{"compound": "gaseous ZrI", "system": "name: zirconium monoiodide", "method": "ωB97X-D3(BJ)", "remark": "a ground state's spin is unsure", "Zr-I distance [Å]": 2.683}
{"compound": "gaseous ZrI(OMe)3", "method": "PBE0-D3(BJ)", "Zr-I distance (centre to ligand) [Å]": 2.777, "Zr-O distance (centre to ligand) [Å]": 1.902, "intrinsic atomic orbital charge on the central Zr [e]": 1.46, "Bader charge on the central Zr [e]": 2.52}